{"formula": "step NH3* → NH2* + H* on TMM-precovered Ru(10-15) (2.2 TMM/nm²)", "case": "1.35 nm² cell, tmm: trimethylenemethane", "xc": "r2SCAN+rVV10//rev-vdW-DF2", "remark": "the same calculation in rev-vdW-DF2 missed its lab check on clean surfaces' barriers; the layer has a lower arrangement that the search missed; counts from the reactant's rearranged layer; the top may be too high, as its layer is in a higher form than the reactant's; the search may have missed a lower arrangement of the layer; any barrier to entering the layer is left out", "E_TS relative to the gas-phase reactant [eV]": -0.20}
{"formula": "elementary step (CH3)3CNH2* → CH3C(CH2)(CH3)NH2* + H* on Cl-covered Mo(110) with 8.0 preadsorbed Cl atoms per nm²", "case": "1.12 nm² of surface per periodic cell", "xc": "RPBE//rev-vdW-DF2", "remark": "the barrier may be too high, as the path starts above the reactants' lowest state", "E_TS relative to the gas-phase reactant [eV]": 2.96, "change in transition-state energy from the clean surface, with both energies relative to the gas [eV]": 2.46}